Simulation summary

r2SCAN+SOC run on orthorhombic calcium metatantalate (space group Pnma, No. 62), hole carriers (remark: The holes are so heavy that they may hop rather than move in bands, which the calculation assumes) finished: Seebeck coefficient at 900 K and a carrier concentration of 1e+18 cm⁻³ = 903 μV/K, Seebeck coefficient at 900 K and a carrier concentration of 1e+19 cm⁻³ = 705 μV/K, Seebeck coefficient at 900 K and a carrier concentration of 1e+20 cm⁻³ = 506 μV/K, Seebeck coefficient at 900 K and a carrier concentration of 1e+21 cm⁻³ = 310 μV/K
r2SCAN+SOC run on triclinic Bi2O2(SO3) (space group P1, No. 1), hole carriers finished: Seebeck coefficient at 900 K and a carrier concentration of 1e+18 cm⁻³ = 678 μV/K, Seebeck coefficient at 900 K and a carrier concentration of 1e+19 cm⁻³ = 480 μV/K, Seebeck coefficient at 900 K and a carrier concentration of 1e+20 cm⁻³ = 286 μV/K, Seebeck coefficient at 900 K and a carrier concentration of 1e+21 cm⁻³ = 122 μV/K
DFT-HSE06 run on hexagonal SmPdAs (space group P6_3mc, No. 186), hole carriers finished: Seebeck coefficient at 900 K and a carrier concentration of 1e+18 cm⁻³ = -5 μV/K, Seebeck coefficient at 900 K and a carrier concentration of 1e+19 cm⁻³ = -5 μV/K, Seebeck coefficient at 900 K and a carrier concentration of 1e+20 cm⁻³ = 3 μV/K, Seebeck coefficient at 900 K and a carrier concentration of 1e+21 cm⁻³ = 33 μV/K
r2SCAN+SOC run on tetragonal LaMgSn2 (space group I-42m, No. 121), hole carriers (remark: The undoped crystal's own electrons and holes change the coefficient by 10 μV/K or more up to 10²¹ per cm³ at 300 K, up to 10²¹ at 600 K and up to 10²¹ at 900 K, and the second set's often at heavier doping and lower temperature too. Those values hang on the overlap, and on giving electrons and holes the same relaxation time. r2SCAN can close a real gap. HSE06 gives these bands no gap) finished: Seebeck coefficient at 900 K and a carrier concentration of 1e+18 cm⁻³ = 17 μV/K, Seebeck coefficient at 900 K and a carrier concentration of 1e+19 cm⁻³ = 17 μV/K, Seebeck coefficient at 900 K and a carrier concentration of 1e+20 cm⁻³ = 18 μV/K, Seebeck coefficient at 900 K and a carrier concentration of 1e+21 cm⁻³ = 29 μV/K
r2SCAN+SOC run on Bi2O2Te (space group I4/mmm), holes (remark: The undoped crystal's own electrons and holes change the coefficient by 10 μV/K or more up to 10²⁰ per cm³ at 300 K, up to 10²⁰ at 600 K and up to 10²⁰ at 900 K, and the second set's often at heavier doping and lower temperature too. Those values, of which some even have their sign reversed, hang on the overlap, and on giving electrons and holes the same relaxation time. r2SCAN can close a real gap. HSE06 gives these bands a gap of 0.05 eV) finished: Seebeck coefficient at 900 K and a carrier concentration of 1e+18 cm⁻³ = -14 μV/K, Seebeck coefficient at 900 K and a carrier concentration of 1e+19 cm⁻³ = -10 μV/K, Seebeck coefficient at 900 K and a carrier concentration of 1e+20 cm⁻³ = 29 μV/K, Seebeck coefficient at 900 K and a carrier concentration of 1e+21 cm⁻³ = 80 μV/K
HSE06+SOC run on tetragonal ScZrTaO6 (space group P4_2nm, No. 102), electron carriers finished: Seebeck coefficient at 900 K and a carrier concentration of 1e+18 cm⁻³ = -805 μV/K, Seebeck coefficient at 900 K and a carrier concentration of 1e+19 cm⁻³ = -606 μV/K, Seebeck coefficient at 900 K and a carrier concentration of 1e+20 cm⁻³ = -408 μV/K, Seebeck coefficient at 900 K and a carrier concentration of 1e+21 cm⁻³ = -212 μV/K
r2SCAN+SOC run on SrZnO2 (space group P3121), holes finished: Seebeck coefficient at 900 K and a carrier concentration of 1e+18 cm⁻³ = 867 μV/K, Seebeck coefficient at 900 K and a carrier concentration of 1e+19 cm⁻³ = 669 μV/K, Seebeck coefficient at 900 K and a carrier concentration of 1e+20 cm⁻³ = 471 μV/K, Seebeck coefficient at 900 K and a carrier concentration of 1e+21 cm⁻³ = 274 μV/K
HSE06+SOC run on orthorhombic TaPtS5 (space group Cmcm, No. 63), electron carriers finished: Seebeck coefficient at 900 K and a carrier concentration of 1e+18 cm⁻³ = 3 μV/K, Seebeck coefficient at 900 K and a carrier concentration of 1e+19 cm⁻³ = 3 μV/K, Seebeck coefficient at 900 K and a carrier concentration of 1e+20 cm⁻³ = 3 μV/K, Seebeck coefficient at 900 K and a carrier concentration of 1e+21 cm⁻³ = -4 μV/K
r2SCAN+SOC run on CaAuAs (space group P63/mmc), electrons (remark: The undoped crystal's own electrons and holes change the coefficient by 10 μV/K or more up to 10²⁰ per cm³ at 300 K, up to 10²⁰ at 600 K and up to 10²⁰ at 900 K, and the second set's often at heavier doping and lower temperature too. Those values, of which some even have their sign reversed, hang on the overlap, and on giving electrons and holes the same relaxation time. r2SCAN can close a real gap) finished: Seebeck coefficient at 900 K and a carrier concentration of 1e+18 cm⁻³ = 6 μV/K, Seebeck coefficient at 900 K and a carrier concentration of 1e+19 cm⁻³ = 3 μV/K, Seebeck coefficient at 900 K and a carrier concentration of 1e+20 cm⁻³ = -21 μV/K, Seebeck coefficient at 900 K and a carrier concentration of 1e+21 cm⁻³ = -80 μV/K
HSE06+SOC run on C3H4LiN7O (space group P-1), holes finished: Seebeck coefficient at 900 K and a carrier concentration of 1e+18 cm⁻³ = 781 μV/K, Seebeck coefficient at 900 K and a carrier concentration of 1e+19 cm⁻³ = 582 μV/K, Seebeck coefficient at 900 K and a carrier concentration of 1e+20 cm⁻³ = 383 μV/K, Seebeck coefficient at 900 K and a carrier concentration of 1e+21 cm⁻³ = 178 μV/K
HSE06+SOC run on triclinic Tl2GeS3 (space group P-1, No. 2), electron carriers finished: Seebeck coefficient at 900 K and a carrier concentration of 1e+18 cm⁻³ = -694 μV/K, Seebeck coefficient at 900 K and a carrier concentration of 1e+19 cm⁻³ = -496 μV/K, Seebeck coefficient at 900 K and a carrier concentration of 1e+20 cm⁻³ = -302 μV/K, Seebeck coefficient at 900 K and a carrier concentration of 1e+21 cm⁻³ = -123 μV/K
HSE06+SOC run on rock salt cadmium oxide, electron carriers finished: Seebeck coefficient at 900 K and a carrier concentration of 1e+18 cm⁻³ = -346 μV/K, Seebeck coefficient at 900 K and a carrier concentration of 1e+19 cm⁻³ = -218 μV/K, Seebeck coefficient at 900 K and a carrier concentration of 1e+20 cm⁻³ = -75 μV/K
HSE06+SOC run on monoclinic Ba2CaGa2As4 (space group C2/m, No. 12), hole carriers finished: Seebeck coefficient at 900 K and a carrier concentration of 1e+18 cm⁻³ = -122 μV/K, Seebeck coefficient at 900 K and a carrier concentration of 1e+19 cm⁻³ = 147 μV/K, Seebeck coefficient at 900 K and a carrier concentration of 1e+20 cm⁻³ = 304 μV/K, Seebeck coefficient at 900 K and a carrier concentration of 1e+21 cm⁻³ = 122 μV/K
r2SCAN+SOC run on orthorhombic BaLa2TiN4 (space group Cmcm, No. 63), hole carriers (remark: The undoped crystal's own electrons and holes change the coefficient by 10 μV/K or more up to 10¹⁸ per cm³ at 900 K, and the second set's often at heavier doping and lower temperature too. Those values hang on the gap, and on giving electrons and holes the same relaxation time. r2SCAN usually makes a gap too narrow. HSE06 gives these bands a gap of 1.95 eV) finished: Seebeck coefficient at 900 K and a carrier concentration of 1e+18 cm⁻³ = 694 μV/K, Seebeck coefficient at 900 K and a carrier concentration of 1e+19 cm⁻³ = 605 μV/K, Seebeck coefficient at 900 K and a carrier concentration of 1e+20 cm⁻³ = 408 μV/K, Seebeck coefficient at 900 K and a carrier concentration of 1e+21 cm⁻³ = 211 μV/K
r2SCAN+SOC run on rhombohedral Cd4ZnTe5 (space group R3m, No. 160), electron carriers finished: Seebeck coefficient at 900 K and a carrier concentration of 1e+18 cm⁻³ = -354 μV/K, Seebeck coefficient at 900 K and a carrier concentration of 1e+19 cm⁻³ = -176 μV/K, Seebeck coefficient at 900 K and a carrier concentration of 1e+20 cm⁻³ = -61 μV/K
r2SCAN+SOC run on orthorhombic PZO (space group Imma, No. 74), hole carriers finished: Seebeck coefficient at 900 K and a carrier concentration of 1e+18 cm⁻³ = 716 μV/K, Seebeck coefficient at 900 K and a carrier concentration of 1e+19 cm⁻³ = 518 μV/K, Seebeck coefficient at 900 K and a carrier concentration of 1e+20 cm⁻³ = 323 μV/K, Seebeck coefficient at 900 K and a carrier concentration of 1e+21 cm⁻³ = 152 μV/K